Computed values

Q: What does ωB97M-V/SMD//B3LYP-D4 give for the aqueous cleavage of the B-O bond of B(OH)2-OPO(OH)2 (a cluster model of borophosphosilicate glass) by H3PO4 (3 further explicit waters, etchant at 1 mol/L, associative path) (remark: this method missed its lab check; a lower path may exist)?
A: The contribution of the gas-phase electronic energy to Δ‡G at T = 25 °C is 1.0 kJ/mol, the solvation contribution to the Gibbs free energy of activation (implicit solvent, 25 °C) is 19.4 kJ/mol, the ΔZPE‡ at 25 °C is -0.6 kJ/mol, the thermal correction to ΔH‡ at 25 °C (ZPE not included) is -0.3 kJ/mol and the −TΔ‡S (25 °C) is 0.2 kJ/mol.

Q: What does r2SCAN on HSE06 geometries give for La on Zr's site next to Si on Hf's site in HfZrO4 in Pc (polar orthorhombic phase, Hf and Zr in alternate (001) planes, charge 0, spin 1/2, about C1 symmetry, nucleus: O with 2 Hf at 2.09 to 2.22 Å, 1 O at 2.19 Å and 1 Zr at 2.20 Å, 2.19 Å from the atom with the most spin) (remark: a lower, rearranged state exists; in a test radical the isotropic part was over 25% off the all-electron value)?
A: The isotropic hyperfine parameter a for ¹⁷O is -80.0 MHz and the anisotropic part b of the ¹⁷O hyperfine interaction (A∥ = a_iso + 2b) is -58.8 MHz.

Task: estimate the r2SCAN meta-GGA result for a Ga atom (bonded to 4 O; 3.28 Å from the defect) at an O vacancy (charge +2; the missing O was bonded to 2 Ga and 1 Zn; nearest metals Ga at 1.9 Å, Zn at 2.6 Å, Ga at 2.6 Å, Ga at 3.3 Å and Zn at 3.4 Å) in amorphous In-Ga-Zn oxide (In:Ga:Zn = 1:3:2) (remark: such values missed their lab check; a learned potential made the glass).
Answer: quadrupole interaction constant C_Q of the ⁷¹Ga nucleus -18.1 MHz and electric field gradient asymmetry parameter 0.24

Q: What does rev-vdW-DF2 give for the reaction CHCHCHCHCCHCH* → CHCHCCHCHCHC* + H* on Ni/Si-terminated NiSi(010) (axes b < a < c) (remark: not checked against measurements; the surface itself rearranges)?
A: The energy change of the surface reaction, each species adsorbed on its own is -0.76 eV.

Q: What does optB88-vdW//rev-vdW-DF2 give for the AlH(CH3)2* → AlH(CH3)* + CH3* step on a mixed Al/Sc-terminated Al3Sc(111) slab carrying 8.6 co-adsorbed CH3 per nm² beforehand (1.16 nm² cell) (remark: this method puts whole depositions too far uphill; the layer rearranges into a higher form than its reference, and a lower one may exist)?
A: The energy change of the surface reaction, each species adsorbed on its own is 1.17 eV.

Q: What does r2SCAN+rVV10 give for a HfSe2-supported SnSSe layer (S-Sn-Se upward) in AbC AcB registry (sites lettered from the bottom, anions in capitals, strained to a common lattice) (remark: not checked against measurements)?
A: The interlayer spacing d (between the facing atomic planes) is 3.085 Å, the Δφ (electrostatic potential in vacuum, above minus below) is 300.8 mV, the frequency of the shearing vibration between rigid layers is 15.1 cm⁻¹, the wavenumber of the rigid-layer breathing mode is 28.1 cm⁻¹ and the interlayer electron transfer (bottom to top) is 0.97 ×10¹² cm⁻².

Q: What does r2SCAN molecular dynamics give for one impact of a neutral 25 eV Xe atom on amorphous SiO2 surface with a free OH density of 1.4 nm⁻² (incident along the normal, on a line that passes 0.34 Å from O 0.6 Å below the top and 1.46 Å from Si 1.2 Å below the top, slab at 0 K) (remark: one trajectory, not a mean; a learned potential made the glass)?
A: The maximum depth d_max of Xe below the topmost host atom (negative above it) is 3.38 Å, the smallest projectile–H internuclear distance during the collision is 3.11 Å, the smallest projectile–O internuclear distance during the collision is 2.11 Å and the smallest projectile–Si internuclear distance during the collision is 2.15 Å.

Task: estimate the r2SCAN meta-GGA result for the 108 O atoms in glassy Ga2O3 (defect-free, quenched sample 6) (remark: such values missed their lab check; a learned potential made the glass).
Answer: average magnitude of the ¹⁷O quadrupole coupling constant C_Q over all O atoms 5.15 MHz, mean absolute ¹⁷O quadrupolar coupling constant C_Q over the 4 sites coordinated by 2 metal atoms 5.18 MHz, mean absolute ¹⁷O quadrupolar coupling constant C_Q over the 97 sites coordinated by 3 metal atoms 5.33 MHz and mean absolute ¹⁷O quadrupolar coupling constant C_Q over the 7 sites coordinated by 4 metal atoms 2.67 MHz

Task: estimate the r2SCAN on HSE06 geometries result for Be on the C site in 4H-carborundum (4H polytype, charge -1, spin 1/2, on the quasi-cubic site of C, about Cs symmetry).
Answer: net unpaired spin on all beryllium atoms combined 0.31 electrons, net unpaired spin on all carbon atoms combined 0.32 electrons and net unpaired spin on all silicon atoms combined 0.37 electrons

Q: What does r2SCAN ΔSCF on r2SCAN+rVV10 geometries give for an S atom (bonded to 3 F, and to O of the surface) of intact adsorbed SF4 on hydroxylated monoclinic HfO2(-111) surface (2.3 terminal OH/nm², 2.3 bridging OH/nm²) (coverage 0.76 per nm²) (remark: not checked against measurements; partly dissociated, with a bond stretched by over 18%; at best metastable, as a reacted form is lower; less sure, as electrons probably drifted into a level that the hole pulls down)?
A: The S 2p3/2 core-level shift with respect to S bound to 4 F atoms in gaseous SF4 is -2.20 eV and the core-hole screening part of the S 2p3/2 CLS relative to S coordinated to 4 F in an isolated SF4 molecule is -2.10 eV.

Q: What does LC-ωPBE-D3(BJ)/SMD//B3LYP-D4 with no outer waters and a literature proton hydration energy give for [Bi(C2H5O7P2)(H2O)4](aq) + H2O ⇌ [Bi(C2H5O7P2)(OH)(H2O)4]⁻(aq) + H⁺(aq) (ligand, in any protonation state: 1-hydroxyethane-1,1-diphosphonate) (remark: the same calculation in ωB97M-V/SMD missed its lab check; the method's mean absolute error on like measurements is 4.1 log units)?
A: The ionisation constant pKa at 25 °C is 6.6.

Q: What does a mean-field microkinetic model on r2SCAN+rVV10//rev-vdW-DF2 (worse than guessing on published processes) give for thermal ALD of Ir on Ir(211) from Ir(acac)3, then O2, then H2 (doses: 10 Pa for 2 s then 100 Pa for 10 s then 100 Pa for 10 s, with 5 s purges, acac: acetylacetonate) (remark: this model missed its lab check; every site acts as a step edge in the model; the model has no sink for the precursor's carbon, so any that stays limits growth; no growth of Ir; that may be false, as this functional puts deposition too far uphill)?
A: The net Ir loading per cycle at T = 100 °C is 0.00 atoms/nm².

Task: estimate the optB88-vdW//rev-vdW-DF2 result for the reaction HI* → H* + I* on Rh(111) precovered with 1.9 (EtCp) per nm² (1.57 nm² cell) (remark: the same calculation in rev-vdW-DF2 missed its lab check on clean surfaces' barriers; any barrier to entering the layer is left out; the saddle is mainly another motion than the bond's breaking).
Answer: transition-state energy relative to the gas-phase reactant -0.48 eV

Task: estimate the r2SCAN+rVV10 result for the band of the bend of CH bonded to two C and Mo (the 3rd highest in wavenumber of 3 such; 2 modes per cell) at the reacting site after the step C5H5* → C5H4* + H* (earlier: Cp is adsorbed alone) on bare Mo(110) surface (1.1 nm² cell) (remark: such values missed their lab check in r2SCAN+rVV10; the product may have lower forms).
Answer: mean harmonic wavenumber weighted by IR intensity 805 cm⁻¹

Task: estimate the optB86b-vdW on r2SCAN geometries result for Pt diffusion via vacancies in niobium trialuminide (NbAl3) in I4/mmm (on Al's site, paired with a vacancy of Al) (remark: not checked against measurements).
Answer: solute–vacancy binding energy (positive = attractive) -0.22 eV

Task: estimate the transition-state theory on HSE06-D3(BJ)//r2SCAN+rVV10 result for the reaction S-H* + WF6 → S-WF5* + HF (first ligand exchange) on zinc-blende ZnS(110), with one H2S for each top Zn, a third of them split into SH and H (1.22 nm² cell) (remark: r2SCAN+rVV10 missed its lab check on barriers; the reference surface relaxed to a lower form).
Answer: common logarithm of the barrier-crossing frequency per free site, in s⁻¹, from the gas at 1 Torr and 100 °C -8.0, common logarithm of the barrier-crossing frequency per free site, in s⁻¹, from the gas at 1 Torr and 200 °C -6.2, common logarithm of the barrier-crossing frequency per free site, in s⁻¹, from the gas at 1 Torr and 300 °C -5.0, common logarithm of the barrier-crossing frequency per free site, in s⁻¹, from the gas at 1 Torr and 400 °C -4.1, log10 of the rate constant in s⁻¹ from the adsorbed state at 100 °C 0.5 and log10 of the rate constant in s⁻¹ from the adsorbed state at 200 °C 3.1